{"formula": "Y2IrNiAl", "sg": "Imm2", "case": "Pd substituting for Ir, 16.7% Pd", "xc": "HSE12s", "density of states within about 0.4 eV of the Fermi level [states/eV per atom]": 0.579}
{"formula": "CaPd2GeSi", "sg": "I4mm", "case": "Ga substituting for Si, 1 in 5", "xc": "SG4", "density of states within about 0.4 eV of the Fermi level [states/eV per atom]": 0.517}
{"formula": "Ti2PdNiSi4", "sg": "Pm", "case": "W substituting for Ti (7-fold site), 1 in 8", "xc": "HSE06", "density of states within about 0.4 eV of the Fermi level [states/eV per atom]": 0.316}
{"formula": "Zr2Al", "sg": "Cmcm, #63", "xc": "PBEsol", "density of states within about 0.4 eV of the Fermi level [states/eV per atom]": 0.940, "shear modulus (Hill average) [GPa]": 57.46, "Young's modulus (Hill average) [GPa]": 146.9, "Poisson's ratio (Hill average)": 0.278, "longitudinal speed of sound in a polycrystal [km/s]": 5.671, "transverse speed of sound in a polycrystal [km/s]": 3.145}
{"formula": "MgLa14Bi", "sg": "P4/mmm, #123", "case": "neutral La interstitial (La_i), 32-atom cell", "xc": "MN15-L", "density of states within about 0.4 eV of the Fermi level [states/eV per atom]": 1.323}
{"formula": "ZrCo2Al", "sg": "Fm-3m", "case": "Sc substituting for Zr, 1 in 8", "xc": "PBEsol", "density of states within about 0.4 eV of the Fermi level [states/eV per atom]": 0.598, "spin polarisation near the Fermi level [%]": 31.03, "net spin moment of the cell [μB]": 6.691, "largest spin moment on one atom [μB]": 0.495}
{"formula": "LaCuO3", "sg": "R-3c, #167", "case": "Mn replacing Cu (MnCu), 1 in 8", "xc": "HSE06", "density of states within about 0.4 eV of the Fermi level [states/eV per atom]": 0.041, "spin polarisation near the Fermi level [%]": 98.74, "net spin moment of the cell [μB]": 2, "largest spin moment on one atom [μB]": 2.953}
{"formula": "MnP-type WP", "sg": "Pnma, #62", "xc": "PBEsol", "density of states within about 0.4 eV of the Fermi level [states/eV per atom]": 0.458}